Computed values

fluorite CdF2 was studied in WC, where its calculated Eg equals 2.76 eV. As measured, CdF2 (Fm-3m) has a band gap of 8.0 eV (cubic fluorite).